When a Ti substitutional on Hf in ordered Hf₀.₅Zr₀.₅O₂ (#7) (polar orthorhombic phase, Hf and Zr in alternate (001) planes, charge -2, spin 1, about C1 symmetry, nucleus: O with 1 Zr at 2.03 Å, 1 Hf at 2.06 Å and 1 Ti at 2.15 Å, 2.15 Å from the atom with the most spin) is calculated with HSE06, the ¹⁷O isotropic hyperfine coupling constant is 3.59 MHz, the anisotropic ¹⁷O hyperfine coupling constant b (A∥ = a + 2b) is 0.26 MHz, the ¹⁷O quadrupole coupling constant is 1.10 MHz, the asymmetry parameter η is 0.88, the net unpaired spin inside the atomic Voronoi polyhedron is 0.031 electrons and the spin-up minus spin-down s occupation in the atom's PAW sphere is -0.001 electrons.
We ran transition-state theory on r2SCAN+rVV10 (no better than guessing on published processes) on the initial uptake of bis(ethylcyclopentadienyl)ruthenium after the inhibitor bis(dimethylamino)dimethylsilane (100 Pa; a layer with a one-molecule gap in each cell wherever it stays) on clean (0001) surface of ruthenium in comparison with amorphous SiO₂ bearing 4.1 OH per square nanometer (precursor at 10 Pa) (remark: this method missed its lab check on sticking probabilities; first steps on ideal surfaces, not a film's selectivity; one patch of a glass that a learned potential made; the slab has a lower form; this approach missed its lab check on selectivity; uptake on Ru(0001) may be too high; uptake on SiO2 may be too high) and found that its log10 of the ratio of the uptake rate on Ru(0001) to that on SiO₂ at 150 °C is 27.9, its log10 of the ratio of the uptake rate on Ru(0001) to that on SiO₂ at 250 °C is 23.3 and its log10 of the ratio of the uptake rate on Ru(0001) to that on SiO₂ at 350 °C is 19.9.
We ran r2SCAN+rVV10//rev-vdW-DF2 on the surface reaction SiH₂I₂_ads → SiHI₂_ads + H_ads on single-crystal Mo(111) (remark: not checked against measurements) and found that its reaction energy with each species adsorbed separately is -2.56 eV.
When SiOC(CH₃)(CHC(CH₃)(O))/Rh(111) is calculated with RPBE//rev-vdW-DF2 (remark: the same calculation in rev-vdW-DF2 missed its lab check), the formation energy ΔEf with respect to gaseous CH₄, H₂O, SiH₄ and H₂ is 5.34 eV.